Calculated properties

Q: What does DFT (LDA) give for the (100) surface plane of Au₄In (I4/m) (13.2 Å thick layer) (remark: doubtful: the cells may differ in a second way, such as a distortion that only some of them made, so their differences needn't come from the stated change)?
A: The work function is 4.90 eV.

Q: What does DFT-HSE06 give for the (110) surface plane of CoPt₃ (Pmmm) (6.6 Å thick layer)?
A: The work function is 5.30 eV.

Q: What does DFT-HSE06 give for the (101) surface plane of VNi (P4/nmm) (10.3 Å thick layer)?
A: The work function is 4.55 eV.

Task: estimate the DFT-HSE06 result for the (010) surface of Mo2SiGe3 (Cm) (9.8 Å film).
Answer: work function 4.71 eV

Task: estimate the DFT-PBEsol result for the (100) surface plane of ScPd₂In₇ (I4/mmm) (9.0 Å thick layer).
Answer: work function 4.37 eV

Task: estimate the DFT-PBEsol result for the (101̄1) surface plane of Ag₅Al₂ (R3̄m) (10.0 Å thick layer) (remark: doubtful: the cells may differ in a second way, such as a distortion that only some of them made, so their differences needn't come from the stated change).
Answer: work function 4.39 eV

Q: What does DFT-PBEsol give for the (010) surface plane of Sc₆AsS₅ (C2/m) (5.5 Å thick layer)?
A: The work function is 2.90 eV.

Task: estimate the DFT-PBEsol result for a (110)-oriented film of LaPtAs (around 7 Å in thickness, indices relative to the ordered structure's axes, outermost La exchanged for Eu).
Answer: work function 3.75 eV

Q: What does DFT-r2SCAN give for the (100) surface plane of Ni₂InTe (Pbcm) (7.9 Å thick layer)?
A: The work function is 4.50 eV.

Task: estimate the DFT (LDA) result for the (001) surface plane of Pb₈Te (I4/mmm) (10.0 Å thick layer).
Answer: work function 4.15 eV

Task: estimate the DFT-r2SCAN result for the (010) surface plane of MoPt2-type WPt₂ (5.9 Å thick layer).
Answer: work function 5.02 eV

Task: estimate the DFT-r2SCAN result for a Ti dopant on a Hf site (Ti_Hf) in a sheet of HfZrS₂Te₂ (1/6 substitution).
Answer: work function 5.09 eV